DFT results

## Xe in Im-3m, #229, sheared by +1.2% between the [001] and [110] axes
rVV10 results
remark: doubtful
hole effective mass (harmonic mean over directions): 1.183 m_e

## LaLuO3 in P3m1, -0.75% uniaxial strain along [11-20]
GGA-PBEsol results
remark: doubtful
hole effective mass (harmonic mean over directions): 1.148 m_e